DFT results

We ran r2SCAN+rVV10 on LiRaFeF₆(112̄0) in P312 (film 8.0 angstroms in thickness) and found that its ionization potential is 7.05 eV. When CsLiCd₃O₄(010) in Cm (film 5.6 angstroms in thickness) is calculated with TM, the ionization potential is 4.50 eV.